Simulation summary

[RPBE on rescaled PBEsol geometries] NiAl (Pm-3m), step along [1-10] on the (110) surface, unreconstructed, one layer high, from the vicinal (2 2 -1) surface with terraces 5.7 Å wide, second lowest-energy edge termination in PBEsol at midway chemical potentials, whose least coordinated atom is Ni with 7 neighbours, with 0.5 fewer Al atoms per period than the crystal and its terraces would have (remark: such dipoles came out smaller than the few measured ones): step-induced dipole moment μ per edge repeat (μ > 0 lowers the work function) = 0.106 D
[DFT-PBEsol] TiN (#225), close-packed ledge of type B (triangular microfacet) on the (111) surface, N-terminated,, unreconstructed monolayer-high step on vicinal (332) with 13.8 Å wide terraces, second most favorable edge termination in PBEsol at the midpoint of the chemical potential range, 2-fold N as its least coordinated atom, 0.33 extra N atoms per step repeat over bulk plus terraces (remark: such dipoles came out smaller than the few measured ones): step-induced dipole moment μ per edge repeat (μ > 0 lowers the work function) = -0.115 D
[DFT-PBEsol] WSi2, surface step with line direction [1-11] on the (110) plane, C11b structure, unreconstructed, one layer high, from the vicinal (2 1 -1) surface with terraces 5.9 Å wide, lowest-energy edge termination in PBEsol at midway chemical potentials, whose least coordinated atom is Si with 5 neighbours, stoichiometric (remark: such dipoles came out smaller than the few measured ones): step-induced dipole moment μ per edge repeat (μ > 0 lowers the work function) = -0.185 D
[LDA on rescaled PBEsol geometries] MoSi2, surface step with line direction [1-10] on the (110) plane, C11b structure, unreconstructed, one layer high, from the vicinal (2 2 -1) surface with terraces 15.6 Å wide, second lowest-energy edge termination in PBEsol at midway chemical potentials, whose least coordinated atom is Si with 5 neighbours, stoichiometric (remark: such dipoles came out smaller than the few measured ones): step-induced dipole moment μ per edge repeat (μ > 0 lowers the work function) = -0.214 D
[r²SCAN+rVV10 on rescaled PBEsol geometries] RuAl (#221), step (edge ∥ [011]) on the (100) surface (Al termination), from the stepped (3 -1 1) surface with 6.3 Å wide terraces, stoichiometric unreconstructed steps one layer high, edge termination most favoured by PBEsol at the middle of the chemical potential range, with 6-coordinate Al as its most undercoordinated atom (remark: such dipoles came out smaller than the few measured ones): step-induced dipole moment μ per edge repeat (μ > 0 lowers the work function) = -0.746 D
[r²SCAN+rVV10 on rescaled PBEsol geometries] Mo (#229), surface step with line direction [-111] on the (211) plane, no reconstruction, monolayer-high, from the (734) vicinal surface with 15.5 Å wide terraces (remark: such dipoles came out smaller than the few measured ones): step-induced dipole moment μ per edge repeat (μ > 0 lowers the work function) = -0.039 D